We ran HSE06 on r2SCAN geometries on an O vacancy (charge +1; the missing O was bonded to 2 Ga and 1 Zn; nearest metals Zn at 1.8 Å, Ga at 1.8 Å, Ga at 2.8 Å, Ga at 3.7 Å and In at 3.9 Å) in InGaZnO4 (amorphous, low density, 5.24 g/cm³) (remark: not checked against measurements; a learned potential made the glass; this form is never the stable one in HSE06) and found that its standard deviation of the whole ESR pattern from In, Ga and H hyperfine splittings is 87.8 mT, its standard deviation of the whole ESR pattern from In, Ga and H hyperfine splittings (without the nucleus that adds most) is 14.6 mT and its participation ratio of the spin (as a share of a cell of about 170 atoms) is 0.028.